Calculated properties

NiHf₂GeTe₅ (R3m) was studied in r2SCAN+rVV10, where its enthalpy of formation equals -0.65 eV atom⁻¹. Within r²SCAN, Sr₃SnO₄ (Pca2₁) is found to have an enthalpy of formation of -2.56 eV atom⁻¹. Within r²SCAN, Mn2IrPtAlSi (P21/m) is found to have an enthalpy of formation of -0.71 eV atom⁻¹. Zn₃CoTaN₄ (P1̄) was studied in r²SCAN, where its enthalpy of formation equals -0.27 eV atom⁻¹. Zr₂TaN₃ (P6₃/mmc) was studied in r²SCAN, where its enthalpy of formation equals -1.67 eV atom⁻¹. CaCePaO₅F (Cm) was studied in r²SCAN, where its enthalpy of formation equals -3.85 eV atom⁻¹. Within r2SCAN+rVV10, GeSi₂N₄ (P3̄m1) is found to have an enthalpy of formation of -0.86 eV atom⁻¹. Mg₂PdPt (I4/mmm) was studied in revTPSS, where its enthalpy of formation equals -0.72 eV atom⁻¹. TbPtIn (P6̄2m) was studied in r²SCAN, where its enthalpy of formation equals -1.14 eV atom⁻¹. Zn₃Sb₂P₄ (Pna2₁) was studied in r2SCAN+rVV10, where its enthalpy of formation equals -0.14 eV atom⁻¹. HfTiSbSe6 (P21/m) was studied in r2SCAN+rVV10, where its enthalpy of formation equals -0.99 eV atom⁻¹. Within r²SCAN, SrRhN₂ (P4/mmm) is found to have an enthalpy of formation of -0.32 eV atom⁻¹.